Crystal & Symmetry & Case & Functional & Mean separation ⟨d⟩ between zirconium and its 3 closest neighbors [Å] \\
\hline
HfZrN (hafnium zirconium nitride) & Cmmm, no. 65 & (1,1) superlattice & DFT (PBEsol) & 2.247 \\